Computed values

spinel ZnTi2O4, (111) biaxial strain, ε = +2%; r2SCAN meta-GGA; near-Fermi-level density of states (DOS, window half-width ≈ 0.4 eV) 0.586 states/eV per atom; energy difference ΔE with respect to the unstrained lattice 5.849 meV atom⁻¹; mean in-plane stress σ∥ (positive = tensile) 4.702 GPa
tetragonal Zr5GaCd2 in I4/mcm; v2-sregTM; near-Fermi-level density of states (DOS, window half-width ≈ 0.4 eV) 1.236 states/eV per atom
Cr13Sn3 in Pm-3m; OFR2 (remark: doubtful); near-Fermi-level density of states (DOS, window half-width ≈ 0.4 eV) 0.584 states/eV per atom; spin polarisation in the vicinity of the Fermi level -73.06 %; maximum site-projected spin moment 2.905 μ_B
orthorhombic RuCo2IrRh2Al6 in Pmm2; BLYP; near-Fermi-level density of states (DOS, window half-width ≈ 0.4 eV) 0.292 states/eV per atom